First-principles data

compound	symmetry	functional	formation energy from the elements [eV per atom]
RbEu2Cl6	P-31m	r²SCAN+rVV10	-2.58
LaZrIn6	P4/mmm	DFT-r2SCAN	-0.45
CeNiPH2	P63/mmc	DFT-r2SCAN	-0.87
AuYBaSe2S	Cmcm, #63	r²SCAN+rVV10	-1.80
TaRhPd	I4mm	DFT-r2SCAN	-0.49
AlFeCuO4	P21, #4	r²SCAN+U	-2.01
ThGeS4	I41/amd	r²SCAN+rVV10	-1.28
C9H10N4O	P-1, #2	r²SCAN+rVV10	-0.10
Nb2Ru3Ga	Cmmm	DFT-r2SCAN	-0.40
K2GeF4	Cmcm	DFT-r2SCAN	-2.68
Zn4B2S6O25	P-3, #147	DFT-r2SCAN	-1.64
Al3Sr2Ge	R-3m, #166	DFT-r2SCAN	-0.35
pyrochlore Rh2Bi2O7	-	DFT-r2SCAN	-1.13
Ga2Pt2Mg	Pmmn, #59	DFT-r2SCAN	-0.73
EuNH	Pnma, #62	DFT-r2SCAN	-0.86
Sn2CaF11	Ibam, #72	DFT-r2SCAN	-2.77